Computed values

* Cu$_3$ReAs$_2$Se$_2$ [Cmm2]: HSE06 theoretical band gap 0.52 eV